Simulation summary

reaction Ru(chd)(CO)3* → Ru(cyclo[CH2CHCHCHCHCH])(CO)3* + H* on Ru(10-11), chd: 1,3-cyclohexadiene by r2SCAN+rVV10//rev-vdW-DF2 (remark: this method puts whole depositions too far uphill) → energy change of the surface reaction, each species adsorbed on its own -0.56 eV
bare Al(111) slab, C atom (bonded to 2 O and C, and to Al of the surface) of intact adsorbed acetic acid, coverage 0.91 per nm² by r2SCAN ΔSCF on r2SCAN+rVV10 geometries (remark: its lab check passed, but had no case like this) → binding energy E$_{b}$ of the carbon 1s level with respect to the Fermi energy after calibration to one experimental line 286.53 eV
TiN (titanium mononitride) (space group Fm$\bar{3}$m, cubic), Al diffusing by the vacancy mechanism, on N's site, paired with a vacancy of N by r2SCAN meta-GGA → Q$_{B}$(Al, TS) from Bader charge analysis 0.32 e, magnetic moment of Al at the transition state 0.0 μB, defect relaxation volume in the saddle-point configuration 17.7 Å^3, minimum Al-N distance at the transition state 1.79 Å, minimum Al-Ti distance at the transition state 2.32 Å
(0001)-oriented α-Al$_{2}$O$_{3}$ with a hydroxylated surface, 15.3 bridge-bonded OH per nm², reaction O-MoF5* + H2O → O-MoF4(OH)* + HF (co-reactant's ligand exchange; following O-H* + MoF6 → O-MoF5* + HF; the grafted Mo is bonded to one O of the surface), 1.37 nm² cell by RPBE//r2SCAN+rVV10 (remark: not checked against measurements) → adsorption energy of the reactant before it reacts (negative values mean binding) -0.30 eV, overall reaction energy at the best site found, separated reactants to separated products 0.23 eV, energy of reaction from isolated reactants to adsorbed products, before any product desorbs -0.05 eV
zinc-blende Si$_{0.5}$Ge$_{0.5}$ (space group F$\bar{4}$3m, cubic), Cu replacing Si, an ordered alloy, charge 0, spin 1/2, about Cs symmetry, nucleus: Si with 4 Ge at 2.39 to 2.41 Å, 6.04 Å from the atom with the most spin, mean of 2 alike by HSE06 hybrid DFT (remark: not the lowest state that a search found; not HSE06's ground state; probably depends on the cell's size; a mean over unlike nuclei or directions; sensitive to the k-mesh; rough, as it's sensitive to the k-mesh; the isotropic part lacks core polarization) → eigenvalue of A(²⁹Si) closest to zero -5.92 MHz, ²⁹Si A-tensor principal component of second-largest magnitude -6.13 MHz, ²⁹Si HF tensor principal value A$_{ii}$ (largest in magnitude) -15.5 MHz
a shorted capacitor of tetragonal (P4mm) PbTiO3 (001) between Pt(001) electrodes, 17 cation planes thick, ending in PbO, at -2% biaxial strain, fcc Pt strained to fit the film, abrupt single-domain model, planes counted from the interface that the polarization points away from by r2SCAN+rVV10 (remark: not checked against measurements) → local density of states at the Fermi energy in cation plane 13 6.8e-05 per eV per cation, local density of states at the Fermi energy in cation plane 14 0.00030 per eV per cation, local density of states at the Fermi energy in cation plane 15 0.0017 per eV per cation, local density of states at the Fermi energy in cation plane 16 0.0085 per eV per cation, local density of states at the Fermi energy in cation plane 17 0.063 per eV per cation
W(110) (clean surface), reaction Si(nPr)(OMe)3 → Si(nPr)(OMe)2* + OMe* (Si(nPr)(OMe)3 = trimethoxy(propyl)silane), 1.13 nm² cell, gas at 10 Pa by transition-state theory on optB88-vdW//r2SCAN+rVV10 (remark: r2SCAN+rVV10 missed its lab check on sticking probabilities; the adsorbed molecule has a nearly broken bond) → log10 of the net rate per site in s⁻¹ at 150 °C, ignoring competing reactions 4.3, log10 of the net rate per site in s⁻¹ at 250 °C, ignoring competing reactions 4.3, log10 of the net rate per site in s⁻¹ at 350 °C, ignoring competing reactions 4.0, log10 of the net rate per site in s⁻¹ at 450 °C, ignoring competing reactions 1.6
hexagonal La2O3 (space group P-3m1), Ti on La's site, in its lowest form at each charge by DD-r2SCAN (remark: the supercell may bias an open shell's anisotropy; not checked against measurements) → lowest eigenvalue of the elastic dipole tensor in charge state +2, with the Fermi level at the VBM (positive for lattice expansion) -6.3 eV, intermediate principal value of the elastic dipole tensor (positive = expansive) for charge state +2, Fermi level at the VBM -4.6 eV, P$_{max}$(q = +2, E$_{F}$ = E$_{VBM}$), largest eigenvalue of the elastic dipole tensor (positive = expansion) 4.9 eV
F on O's site in amorphous InGaZnO4 (cooled at 3 K/ps) by HSE06 hybrid DFT (remark: a learned potential made the glass; not checked against measurements; some sites trap no further electrons; some of its traps are shallow in r2SCAN, and may ionise in a larger cell) → σ of ε(+1/-1) over sites 0.24 eV
non-crystalline SiO$_{2}$ with 4.1 surface OH groups per square nanometer, reaction [C2H3O2]* + Ru(PhEt)(Et-chd) → [C2H3O2]Ru(PhEt)* + Et-chd (Ru(PhEt)(Et-chd) = (1-ethyl-1,4-cyclohexadiene)(ethylbenzene)ruthenium) at a full inhibitor layer of acetic acid (bound by AcOH + OH* → C2H3O2* + H2O; 3.4 per nm²), 1.45 nm² cell, gas at 10 Pa by transition-state theory on HSE06-D3(BJ)//r2SCAN+rVV10 (remark: not checked against measurements; from a constrained structure, not a true saddle; one patch of a glass that a learned potential made; the products lie above the transition state; the slab has a lower form; with estimated vibrations) → log10 of the net rate per site in s⁻¹ at 150 °C, ignoring competing reactions -24.5, log10 of the net rate per site in s⁻¹ at 250 °C, ignoring competing reactions -19.2, log10 of the net rate per site in s⁻¹ at 350 °C, ignoring competing reactions -16.1
electron-attachment-induced fragmentation of vapor-phase WSCl$_{2}$ into WSCl⁻ and neutral Cl by PBE0-D3(BJ)//ωB97X-D3(BJ) (remark: not checked against measurements; a ground state's spin is unsure) → 0 K thermochemical threshold energy 2.66 eV
SrPt$_{2}$ intermetallic (space group Fd$\bar{3}$m, cubic), r2SCAN structure by r2SCAN + SOC + Boltzmann transport with a constant mean free path (remark: the same calculation in r2SCAN missed its lab check; the mean Hall coefficient's sign depends on the scattering that is assumed) → low-field ordinary Hall constant at 295 K (positive if hole-like) -2.54 ×10⁻¹⁰ m³/C
a-In-Zn-O (cation ratio In:Zn = 2:1), O vacancy (charge +1; the missing O was bonded to 4 In; nearest metals In at 1.7 Å, In at 2.4 Å, In at 2.5 Å, In at 2.8 Å and Zn at 3.6 Å) by LAK on r2SCAN geometries (remark: not checked against measurements; a learned potential made the glass; it may ionize in a larger cell; this form is never the stable one in HSE06) → second-moment width √M$_{2}$ of the full In, Ga and H ESR hyperfine envelope 409.6 mT, residual In, Ga and H hyperfine-induced ESR width without the dominant nucleus (SD of the full spectrum about its centre) 11.3 mT, spin delocalization (participation ratio, fraction of the ~170-atom cell) 0.040
gas-phase dissociative electron attachment e⁻ + SbH2(NEtMe) → SbH2⁻ + NEtMe by r2SCAN-D4//ωB97X-D3(BJ) (remark: not checked against measurements) → 0 K thermochemical threshold energy 0.49 eV
AlH2(MeCp) adsorbed on Al/Sc-terminated Al3Sc(111) by RPBE//rev-vdW-DF2 (remark: the same calculation in rev-vdW-DF2 missed its lab check; some starts fell apart, so it may be short-lived) → chemisorption or physisorption energy (negative if bound) -0.96 eV, energy of formation from Al(s), CH$_{4}$(g) and H$_{2}$(g) 6.89 eV
reaction 2 Rh(acac)3(g) + 9 Al(CH3)3(g) → Rh2Al9(s) + 6 CH3CHCH2(g) + 6 C2H4(g) + 15/2 C2H2(g) + 12 CO(g) + 24 H2(g), acac: acetylacetonate by ωB97M(2) with measured sublimation enthalpies and rev-vdW-DF2's formation energy of the solid (remark: the same calculation in ωB97M-V missed its lab check) → reaction enthalpy at 298 K 33.04 eV
Pt(111) (clean surface), tricarbonyl(trimethylenemethane)ruthenium adsorbed on a full inhibitor layer of (dimethylamino)trimethylsilane (bound by SiMe3(NMe2) → SiC5H14N* + ½ H2; 1.8 per nm²), 1.67 nm² cell, gas at 10 Pa by transition-state theory on rev-vdW-DF2//r2SCAN+rVV10 (remark: not checked against measurements; it binds more strongly between the inhibitors; rates may be too high at low temperature; with estimated vibrations) → log₁₀ of the equilibrium fractional surface coverage of the undissociated molecule at 250 °C, reactions excluded -10.3
a free-standing (112) film of 5 cation layers cut from tetragonal (P42/nmc) HfO2, indexed on a 3.6 × 3.6 × 5.2 Å cell, bare, held to its symmetry by one-shot HSE06 on r2SCAN+rVV10 orbitals and geometries (remark: not checked against measurements; keeps its phase only while its symmetry is held; the k-mesh can miss a band edge) → energy from the valence band maximum to the vacuum level (average of both surfaces) 6.23 eV, electron affinity averaged over both surfaces 1.34 eV, calculated energy gap (counting any surface states) 4.89 eV
gaseous MoCl(PMe3)2, name: chlorobis(trimethylphosphine)molybdenum by ωB97M-V//ωB97X-D3(BJ) (remark: not checked against measurements) → vertical ionization potential 5.55 eV, adiabatic IP 5.15 eV, VEA 0.10 eV, AEA 0.40 eV, VDE (anion) 0.71 eV
gaseous WCl5(NCO), name: pentachloro(isocyanato)tungsten by ωB97X-D3(BJ) → W–Cl distance (center to ligand) 2.279 Å, W–N distance 1.923 Å, minimum Cl-W-Cl angle 90 degrees, widest angle at tungsten between two W–Cl bonds 180 degrees, θ$_{min}$(Cl–W–N) 90 degrees, largest chlorine–tungsten–nitrogen bond angle 180 degrees
aqueous cleavage of the Si-Si bond of Si(OSiH3)3-SiH3 (a cluster model of silicon under its native oxide) by F⁻, 3 further explicit waters, etchant at 1 mol/L, associative path by r2SCAN-D4/SMD//B3LYP-D4 (remark: this method missed its lab check) → Gibbs free energy of the reactant complex relative to the separated reactants at 25 °C 42.4 kJ/mol, relative Gibbs energy of intermediate 1 (adduct, 25 °C, separated reactants = 0) 27.3 kJ/mol, ΔG(TS2, Si–Si cleavage) vs. separated reactants at 25 °C 68.0 kJ/mol, G$_{rel}$ of intermediate 2 after bond scission and attachment of a new group to the center (25 °C, reference: separated reactants) 45.3 kJ/mol, ΔG(separated reactants → H-transfer TS3) at 25 °C 52.9 kJ/mol, product-complex free energy at 25 °C, referenced to the free reactants -80.9 kJ/mol
cubic antiperovskite AuCa₃N, r2SCAN structure by LAK + Boltzmann transport with a constant mean free path (remark: the same calculation in r2SCAN missed its lab check; the mean Hall coefficient's sign depends on the scattering that is assumed) → low-field ordinary Hall constant at 295 K (positive if hole-like) -1.23 ×10⁻¹⁰ m³/C
bare Mo(110) slab, P atom (bonded to 3 H, and to Mo of the surface) of intact adsorbed PH3, coverage 0.89 per nm² by PBEsol ΔSCF on r2SCAN+rVV10 geometries (remark: its lab check passed, but had no case like this; at best metastable, as a reacted form is lower) → binding energy E$_{b}$ of the phosphorus 2p3/2 level with respect to the Fermi energy after calibration to one experimental line 129.55 eV
WOCl4 adsorbed on Si(100)-(2×1), with one H on each dimer atom, coverage 0.85 per nm², intact by r2SCAN+rVV10 (remark: the gap nearly closes, so it's sensitive to the cell and method) → minimum W-H distance between adsorbate W and surface H 2.16 Å, largest change in W–Cl bond distance upon adsorption 0.018 Å, largest change in W–O bond distance upon adsorption 0.005 Å